Computed values

Formula	Case	Method	Remark	Result
amorphous In-Ga oxide (In:Ga = 2:1)	O atom (neighbours Ga at 1.93 Å (which has 5 O), In at 2.12 Å (6 O), In at 2.23 Å (6 O), In at 2.26 Å (6 O)), defect-free, quenched sample 3, 1 eV broadening, energy scale calibrated to ZnO's measured peak	r2SCAN with a full core hole	not checked against measurements; a learned potential made the glass	cross section at the 1st of 3 maxima in the O K-edge NEXAFS spectrum 0.90 Mb; O K-edge XAS peak cross-section (peak 2 of 3) 0.95 Mb; O K-edge XAS peak height (absolute cross section, 3rd of 3 peaks) 1.08 Mb
α-cristobalite SiO2(101) with 4.9 single silanols per nm²	Ta atom (in Cl3H2NTa; bonded to N and 3 Cl, and to 2 O of the surface) of the adsorbed product of the step O-TaCl4* + NH3 → O-TaCl3(NH2)* + HCl (earlier: TaCl5 binds at O-H and loses Cl as HCl), coverage 0.61 per nm²	r2SCAN+rVV10	the product may have lower forms	length of the Ta–N bond 1.93 Å; shortest Ta–Cl bond 2.33 Å; d_max(Ta–Cl) 2.40 Å; closest Ta–O contact distance to the surface 1.90 Å; longest Ta–O(surf) bond length 2.39 Å; vertical offset Δz from the highest non-H atom of the pre-adsorption surface 1.3 Å